crystal & system & theory & remark & result \\
\hline
amorphous InZnO_x (In/Zn = 1/3) & O atom (bonded to 4 Zn at 1.95 to 1.97 Å), sample 2, generated by quenching, no defect introduced & DFT-r2SCAN & such values missed their lab check; a learned potential made the glass & quadrupole coupling C_Q of ¹⁷O 3.53 MHz; field-gradient asymmetry η 0.62 \\
amorphous indium gallium zinc oxide with an atomic ratio of In:Ga:Zn = 2:1:1 & O atom (bonded to 3 In and 1 Zn at 1.92 to 2.56 Å), sample 2, generated by quenching, no defect introduced & LAK on r2SCAN geometries & such values missed their lab check; a learned potential made the glass & quadrupole coupling C_Q of ¹⁷O 3.46 MHz \\